When In3Al2P5 (R3m) is calculated with DFT (r2SCAN), the lowest zone-center optical phonon frequency (negative if imaginary) is 44.17 cm^-1.

When K1 O6 Sc1 Ti2 (#25) is calculated with MACE-MPA-0 (machine-learned potential), the lowest zone-center optical phonon frequency (negative if imaginary) is -29.47 cm^-1.

We ran MACE-MPA-0 (machine-learned potential) on O6 Sr1 Ti3 (#123) and found that its lowest zone-center optical phonon frequency (negative if imaginary) is -185.7 cm^-1.

We ran MACE-MPA-0 (machine-learned potential) on Hf1 Nb3 (#10) and found that its lowest zone-center optical phonon frequency (negative if imaginary) is 66.86 cm^-1.

When 2H-WSe₂ (ε_biax = -2.4% in the (0001) plane) is calculated with r²SCAN+D3(BJ)-ATM, the lowest zone-center optical phonon frequency (negative if imaginary) is 20.82 cm^-1.

When a sheet of YCl3 (+1.5% biaxial strain in its plane) is calculated with DFT-PBE, the lowest zone-center optical phonon frequency (negative if imaginary) is 51.06 cm^-1.

When S3 W1 (#129) is calculated with DFT (r2SCAN) (remark: doubtful: it relaxed to a cell whose proportions differ from the given one's by over 8%), the lowest zone-center optical phonon frequency (negative if imaginary) is -114.6 cm^-1.

We ran DFT (r2SCAN) on Al1 As1 Ga1 Sb1 (#25) and found that its lowest zone-center optical phonon frequency (negative if imaginary) is 74.56 cm^-1.

We ran DFT-PBE on sulvanite-type Cu₃TaS₄ and found that its lowest zone-center optical phonon frequency (negative if imaginary) is 77.40 cm^-1.

We ran MACE-MPA-0+D3(BJ) (machine-learned potential) on Ga2Al3P2As3 (R3m) and found that its lowest zone-center optical phonon frequency (negative if imaginary) is 50.59 cm^-1.

We ran PET-OMat-S+D3(BJ) (machine-learned potential) on Ga2 Se1 Te1 (#187) and found that its lowest zone-center optical phonon frequency (negative if imaginary) is 18.73 cm^-1.

We ran DFT-PBE on Hf2 La1 Na1 O6 (#38) and found that its lowest zone-center optical phonon frequency (negative if imaginary) is -45.01 cm^-1.

We ran DFT-PBEsol on a sheet of BiSbSe3 (+1.5% biaxial strain in its plane) and found that its lowest zone-center optical phonon frequency (negative if imaginary) is 45.10 cm^-1.

When NbWCN (Pmm2) (-4.5% biaxial strain in the (010) plane) is calculated with DFT-PBEsol, the lowest zone-center optical phonon frequency (negative if imaginary) is 216.6 cm^-1.

We ran DFT-PBEsol on Na1 O8 Ta3 (#59) and found that its lowest zone-center optical phonon frequency (negative if imaginary) is 51.68 cm^-1 and its direction-averaged optical dielectric constant is 3.901.

When Nb1 Si2 (#139) (same cell size and shape as WSi₂) is calculated with PET-MAD-S 1.6 (machine-learned potential), the lowest zone-center optical phonon frequency (negative if imaginary) is 325.1 cm^-1.

When BaFI (F-43m) is calculated with PBE+D3 (remark: doubtful), the lowest zone-center optical phonon frequency (negative if imaginary) is -65.16 cm^-1.

We ran DFT (r2SCAN) on a 2D sheet of S2 Sn1 and found that its lowest zone-center optical phonon frequency (negative if imaginary) is 198.6 cm^-1.

When O4 Si1 Sn1 (#65) (strained +4.5% in shear between [100] and [010]) is calculated with DFT-PBEsol, the lowest zone-center optical phonon frequency (negative if imaginary) is 145.0 cm^-1.

When Ga1 In1 O3 (#148) (ε_biax = -1% in the (0001) plane) is calculated with SevenNet-l3i5+D3(BJ) (machine-learned potential), the lowest zone-center optical phonon frequency (negative if imaginary) is 132.1 cm^-1.

When Cr1 O3 V1 (#155) is calculated with MACE-MPA-0 (machine-learned potential), the lowest zone-center optical phonon frequency (negative if imaginary) is 198.3 cm^-1.

We ran DFT-PBEsol on Cl1 N1 Sr2 (#166) and found that its lowest zone-center optical phonon frequency (negative if imaginary) is 108.6 cm^-1, its direction-averaged optical dielectric constant is 4.831 and its long-wavelength index of refraction (isotropic average) is 2.198.

When ScGa2Al3N6 (P3m1) is calculated with DFT (r2SCAN), the lowest zone-center optical phonon frequency (negative if imaginary) is 75.28 cm^-1, the direction-averaged optical dielectric constant is 5.017, the long-wavelength index of refraction (isotropic average) is 2.240 and the birefringence Δn (n_e − n_o) is 0.002.

When O1 S1 Sn1 (#156) (same cell size and shape as PtOS) is calculated with rev-vdW-DF2, the lowest zone-center optical phonon frequency (negative if imaginary) is 281.1 cm^-1.